DFT results

- Sc3AuGa3Ge2 (P-62m): GGA-PBEsol bulk modulus B_0 95 GPa